Compound	Method	Remark	Result
Pt(100) (Fm-3m) on TiAlN<sub>2</sub>(110) (P4/mmm) [rock salt (100)], fit 3	r2SCAN+rVV10	-	work of separation 3.31 J/m2; closest atomic contact across the interface 2.44 Å; work function of Pt minus that of TiAlN<sub>2</sub> 3.40 eV
SnS<sub>2</sub>(0001) (P-3m1) on KO(111) (Cmce)	r2SCAN+rVV10	-	work of separation 0.443 J/m2; closest atomic contact across the interface 3.11 Å; interface dipole Δ 3.13 eV
HgCdTe<sub>2</sub>(100) (P-4m2) [zincblende (110)] on BaZnO<sub>2</sub>(10-10) (P3<sub>1</sub>21)	r2SCAN+rVV10	-	work of separation 0.850 J/m2; closest atomic contact across the interface 2.16 Å; interface dipole Δ 0.448 eV
CaTa<sub>4</sub>O<sub>11</sub>(11-20) (P6<sub>3</sub>22) on Sr<sub>3</sub>P<sub>4</sub>(110) (Fdd2)	r2SCAN+rVV10	-	work of separation 0.956 J/m2; closest atomic contact across the interface 2.44 Å; interface dipole Δ 0.525 eV
NdSe(100) (Fm-3m) on Mg(0001) (P6<sub>3</sub>/mmc)	r2SCAN+rVV10	-	work of separation 0.892 J/m2; closest atomic contact across the interface 2.89 Å; work function of NdSe minus that of Mg -1.34 eV
KSmS<sub>2</sub>(10-14) (R-3m) on CuInSe<sub>2</sub>(110) (I-42d)	r2SCAN+rVV10	-	work of separation 0.560 J/m2; closest atomic contact across the interface 2.31 Å; interface dipole Δ -1.43 eV
Pm-3m TaIr3(100) on P-3m1 NiTe2(0001)	r2SCAN+rVV10	-	work of separation 2.68 J/m2; closest atomic contact across the interface 2.54 Å; work function of TaIr<sub>3</sub> minus that of NiTe<sub>2</sub> 0.423 eV
FePd(001) (P4/mmm) on CaSnO<sub>3</sub>(100) (Pnma)	r2SCAN+rVV10	this method failed a lab check: work of separation	work of separation 2.66 J/m2
4H SiC(10-10) on BaAgSb(10-10) (P6<sub>3</sub>/mmc)	r2SCAN+rVV10	-	work of separation 0.920 J/m2; closest atomic contact across the interface 2.30 Å; interface dipole Δ 0.711 eV
Fm-3m Au(111) on R-3c TeO3(01-12), fit 4	r2SCAN+rVV10	this method failed a lab check: work of separation	work of separation 1.75 J/m2
MgTiO<sub>3</sub>(0001) (R-3) on SrGeTeO<sub>6</sub>(0001) (P312)	r2SCAN+rVV10	-	work of separation 1.34 J/m2; closest atomic contact across the interface 2.36 Å; interface dipole Δ 3.14 eV
F-43m BeTe(110) on R-3m KNdS2(0001), fit 2	r2SCAN+rVV10	-	work of separation 0.159 J/m2; closest atomic contact across the interface 3.46 Å; interface dipole Δ 0.983 eV
SiTe<sub>2</sub>(0001) (P-3m1) on SiC(110) (F-43m)	r2SCAN+rVV10	this method failed a lab check: work of separation	work of separation 1.11 J/m2
Nb<sub>2</sub>Se<sub>3</sub>(10-1) (P2<sub>1</sub>/m) on Bi<sub>12</sub>GeO<sub>20</sub>(100) (I23)	r2SCAN+rVV10	this method failed a lab check: work of separation	work of separation 0.616 J/m2
P63/mmc Pr(0001) on Pnma TiSi(001)	r2SCAN+rVV10	-	work of separation 2.72 J/m2; closest atomic contact across the interface 3.00 Å; work function of Pr minus that of TiSi -0.587 eV
Ag(110) (Fm-3m) on Lu<sub>2</sub>Sn<sub>2</sub>O<sub>7</sub>(110) (Fd-3m)	r2SCAN+rVV10	this method failed a lab check: work of separation	work of separation 0.847 J/m2
TbMg(100) (Pm-3m) on ZnSe(100) (F-43m)	r2SCAN+rVV10	this method failed a lab check: work of separation	work of separation 2.76 J/m2
Mg<sub>2</sub>Ge(111) (Fm-3m) on AgCu<sub>2</sub>PS<sub>4</sub>(110) (Pmn2<sub>1</sub>)	r2SCAN+rVV10	-	work of separation 0.744 J/m2; closest atomic contact across the interface 2.41 Å; interface dipole Δ -0.791 eV
Au(111) (Fm-3m) on BaSrTi<sub>2</sub>O<sub>6</sub>(100) (I4mm) [perovskite (110)], fit 3	r2SCAN+rVV10	this method failed a lab check: work of separation	work of separation 0.699 J/m2
YZn(110) (Pm-3m) on CaO(100) (Fm-3m)	r2SCAN+rVV10	this method failed a lab check: work of separation	work of separation 1.08 J/m2
ThSe(100) (Fm-3m) on HfS<sub>2</sub>(0001) (P-3m1)	r2SCAN+rVV10	this method failed a lab check: work of separation	work of separation 1.00 J/m2
Au(100) (Fm-3m) on CsPbCl<sub>3</sub>(100) (Pm-3m)	r2SCAN+rVV10	this method failed a lab check: work of separation	work of separation 0.587 J/m2
MgTe<sub>2</sub>(110) (Pa-3) on CaS(100) (Fm-3m)	r2SCAN+rVV10	-	work of separation 0.361 J/m2; closest atomic contact across the interface 2.52 Å; interface dipole Δ 1.24 eV
PbBr<sub>2</sub>(001) (Pnma) on InP(111)A (F-43m), fit 2	r2SCAN+rVV10	-	work of separation 0.481 J/m2; closest atomic contact across the interface 2.78 Å; interface dipole Δ 0.242 eV